{"compound": "bare Ag(111)", "system": "ordered monolayer of the phosphonic acid C18H39O3P (R-PO(OH)2 → RPO3* + H2, R = octadecyl), 3.97 molecules per nm², 2 per cell", "method": "r²SCAN+rVV10 on rev-vdW-DF2 geometries", "remark": "not checked against measurements", "monolayer formation energy per molecule from the uncoated substrate and the vapor (negative values favorable) [eV]": -1.44, "work function of the bare surface [eV]": 4.55}
{"compound": "bare rutile TiO2(110)", "system": "ordered monolayer of the sulfonic acid C10H5F17O3S (R-SO3H → RSO3* + H*, R = 1H,1H,2H,2H-perfluorodecyl, H* on a surface anion), 2.61 molecules per nm², 1 per cell", "method": "BEEF-vdW on rev-vdW-DF2 geometries", "remark": "not checked against measurements; sensitive to the slab's thickness", "monolayer formation energy per molecule from the uncoated substrate and the vapor (negative values favorable) [eV]": -2.43}
{"compound": "(111) face of bare nickel", "system": "ordered monolayer of the carboxylic acid C13H23F3O2 (R-COOH → RCOO* + ½ H2, R = 12,12,12-trifluorododecyl), 3.85 molecules/nm², 1 per cell", "method": "optB88-vdW on rev-vdW-DF2 geometries", "remark": "not checked against measurements", "monolayer formation energy per molecule from the uncoated substrate and the vapor (negative values favorable) [eV]": -2.31}
{"compound": "pristine (001) facet of monoclinic-phase HfO2", "system": "ordered monolayer of the phosphonic acid C7H9O3P (R-PO(OH)2 → RPO3H* + H*, R = benzyl, H* on a surface anion), 2.53 molecules/nm², 2 per cell", "method": "rev-vdW-DF2", "remark": "not checked against measurements; the surface may rebuild to a lower form; protons moved, so the layer isn't quite the equation's product; includes a rearrangement of the surface", "monolayer formation energy per molecule from the uncoated substrate and the vapor (negative values favorable) [eV]": -4.18, "area-normalised energy of reaction between the uncoated substrate and the vapour (negative when exothermic) [eV/nm²]": -10.6}
{"compound": "clean RuO2(110) surface", "system": "ordered monolayer of the carboxylic acid C7H6O2 (R-COOH → RCOO* + H*, R = phenyl, H* on a surface anion), 2.55 molecules/nm², 1 per cell", "method": "BEEF-vdW on rev-vdW-DF2 geometries", "remark": "not checked against measurements; r2SCAN+rVV10's magnetism here may be an artefact; without spin, though the layer may be magnetic", "monolayer formation energy per molecule from the uncoated substrate and the vapor (negative values favorable) [eV]": -2.45}
{"compound": "bare rutile GeO2(110)", "system": "ordered monolayer of the thiol C18H38S (R-SH → RS* + H*, R = octadecyl, H* on a surface anion), 3.74 molecules/nm², 2 per cell", "method": "rev-vdW-DF2", "remark": "not checked against measurements; sensitive to the slab's thickness", "monolayer formation energy per molecule from the uncoated substrate and the vapor (negative values favorable) [eV]": -2.70, "area-normalised energy of reaction between the uncoated substrate and the vapour (negative when exothermic) [eV/nm²]": -10.1}
{"compound": "(111) face of bare rhodium", "system": "ordered monolayer of the phosphonic acid C2H7O3P (R-PO(OH)2 → RPO3H* + ½ H2, R = ethyl), 4.02 molecules/nm², 1 per cell", "method": "rev-vdW-DF2", "remark": "not checked against measurements", "monolayer formation energy per molecule from the uncoated substrate and the vapor (negative values favorable) [eV]": -1.62, "area-normalised energy of reaction between the uncoated substrate and the vapour (negative when exothermic) [eV/nm²]": -6.5, "work function of the bare surface [eV]": 5.45}
{"compound": "clean GaN(10-10) surface", "system": "ordered monolayer of the alcohol C18H38O (R-OH → RO* + H*, R = octadecyl, H* on a surface anion), 2.43 molecules/nm², 2 per cell", "method": "r²SCAN+rVV10 on rev-vdW-DF2 geometries", "remark": "not checked against measurements", "monolayer formation energy per molecule from the uncoated substrate and the vapor (negative values favorable) [eV]": -4.00}
{"compound": "(111) face of bare iridium", "system": "ordered monolayer of the phosphonic acid C6H7O3P (R-PO(OH)2 → RPO3H* + ½ H2, R = phenyl), 5.24 molecules/nm², 2 per cell", "method": "r²SCAN+rVV10 on rev-vdW-DF2 geometries", "remark": "not checked against measurements; a thicker slab probably binds a little more strongly", "monolayer formation energy per molecule from the uncoated substrate and the vapor (negative values favorable) [eV]": -1.90}
{"compound": "clean RuAl(110) surface", "system": "ordered monolayer of the carboxylic acid C5H10O2 (R-COOH → RCOO* + ½ H2, R = butyl), 3.99 molecules/nm², 1 per cell", "method": "r²SCAN+rVV10 on rev-vdW-DF2 geometries", "remark": "not checked against measurements; r2SCAN+rVV10's magnetism here may be an artefact", "monolayer formation energy per molecule from the uncoated substrate and the vapor (negative values favorable) [eV]": -1.63, "work function of the bare surface [eV]": 4.80}